DFT results

| formula | theory | ΔE vs. initial structure [eV] |
|---|---|---|
| Si: the Si(001) surface with 1 Ge and 3 O added, and 1 Si removed, structure e16e6d | PBEsol | -4.47 |
| HfO2: monoclinic HfO2 with 1 Mg and 1 O added, in charge state +2, structure d8e15c | PBEsol | -0.07 |